DFT results

hybrid DFT (HSE06) predicts that RbCdSbBr3Cl3 [P1] (uniaxial [100] strain of -1.6%) has a theoretical band-gap energy of 3.94 eV.

DFT (r2SCAN) gives CaLu2AlO [P4/mmm] (on the lattice of CaY2AlO) a c-axis resistivity scaling figure of merit (ρ_0λ) of 19.61 10⁻¹⁶ Ω m².

r²SCAN+rVV10 gives Nb3Pd [Cmmm] a DOS within ~0.2 eV of E_F of 0.809 states/eV per atom and a mean Fermi velocity ⟨v_F⟩ of 4.794 10⁵ m/s.

GW (G0W0@HSE06) predicts that Cd2ZnO3 [Cc] has a theoretical band-gap energy of 1.32 eV.

hybrid DFT (HSE06) predicts that TiTaCu2 [P-6m2] (remark: without LO-TO splitting) has a highest phonon wavenumber at q = 0 (without LO–TO splitting) of 233 1/cm.

DFT (PBEsol) gives ScMnCuPt [F-43m] a magnetization M of 1.04 Bohr magnetons per atom.

hybrid DFT (HSE06) gives SrNiF6 [R-3m] (under an applied pressure of 4 GPa) a theoretical band-gap energy of 4.07 eV.

PBEsol+DMFT predicts that Hf3Ru2Pt [P4/mmm] has a largest long-lived d-shell local moment in the paramagnetic state of 0.075 Bohr magnetons, a largest instantaneous d-shell magnetic moment of 1.472 Bohr magnetons and a quasiparticle mass enhancement of 1.039.